First-principles data

formula & symmetry & system & theory & remark & result \\
\hline
trigonal S3 Se3 Sn1 Ti2 & P3m1 & - & DFT (LDA) & - & density of states within about 0.2 eV of the Fermi energy 0.197 states/eV per atom \\
tetragonal Fe5 Ir4 & I4/mmm & under +3.6% shear between [110] and [001] & DFT-PBEsol & not the ground state & density of states within about 0.2 eV of the Fermi energy 1.345 states/eV per atom; near-E$_F$ spin polarization 5.57 %; highest spin magnetic moment among all atomic sites 1.955 Bohr magnetons; energy difference ΔE with respect to the unstrained lattice 10.04 meV atom⁻¹; shear stress 7.227 GPa \\
trigonal Cu1 Sb2 Te4 & P3m1 & same cell size and shape as Sb$_2$AgTe$_4$ & OFR2 & - & density of states within about 0.2 eV of the Fermi energy 0.485 states/eV per atom \\
CrIr3 & Pm-3m & +0.75% shear strain between [110] and [001] & DFT-r2SCAN & - & density of states within about 0.2 eV of the Fermi energy 0.676 states/eV per atom; mean carrier speed at the Fermi energy 6.007 10⁵ m/s; near-E$_F$ spin polarization 40.46 %; highest spin magnetic moment among all atomic sites 2.460 Bohr magnetons; energy difference ΔE with respect to the unstrained lattice 0.646 meV atom⁻¹; shear stress 1.977 GPa \\
MgLaPt & C2/m & at 2 GPa & DFT-PBEsol & - & density of states within about 0.2 eV of the Fermi energy 0.723 states/eV per atom \\
hexagonal Al1 N1 Nb2 & P6$_3$/mmc & (10$\bar{1}$0) biaxial strain, ε = +1.2% & DFT-r2SCAN & - & density of states within about 0.2 eV of the Fermi energy 0.269 states/eV per atom; energy difference ΔE with respect to the unstrained lattice 4.599 meV atom⁻¹; mean in-plane normal stress in the tension-positive convention 4.381 GPa \\
tetragonal Bi2 La1 Ni1 & P4/nmm & same cell size and shape as LaNiSb$_2$ & MS2 & - & density of states within about 0.2 eV of the Fermi energy 0.626 states/eV per atom \\
tetragonal Co3 Mn1 Ni2 Pt2 & P$\bar{4}$m2 & at 4 GPa & TM & - & density of states within about 0.2 eV of the Fermi energy 0.793 states/eV per atom; near-E$_F$ spin polarization -24.58 %; highest spin magnetic moment among all atomic sites 3.367 Bohr magnetons \\
tetragonal Co1 Mn1 Zn2 & I4/mmm & at 9 GPa & DFT-r2SCAN & - & density of states within about 0.2 eV of the Fermi energy 0.263 states/eV per atom; mean carrier speed at the Fermi energy 7.221 10⁵ m/s; near-E$_F$ spin polarization -9.80 %; highest spin magnetic moment among all atomic sites 3.569 Bohr magnetons; atomic orbital magnetic moment (most magnetic element) 0.008 Bohr magnetons \\
Ti4Ru5Al & P4/mmm & +1.2% uniaxial strain along [100] & DFT-PBEsol & - & density of states within about 0.2 eV of the Fermi energy 0.256 states/eV per atom; energy difference ΔE with respect to the unstrained lattice 2.193 meV atom⁻¹; tension-positive uniaxial stress 4.476 GPa \\
tetragonal Mo2 N2 Si1 Ti1 & P4mm & - & LAK & - & density of states within about 0.2 eV of the Fermi energy 0.825 states/eV per atom \\
cubic Br6 K2 Ta1 & Fm$\bar{3}$m & (001) biaxial strain, ε = +0.75% & DFT-r2SCAN & - & density of states within about 0.2 eV of the Fermi energy 0.987 states/eV per atom; energy difference ΔE with respect to the unstrained lattice 0.202 meV atom⁻¹; mean in-plane normal stress in the tension-positive convention 0.141 GPa \\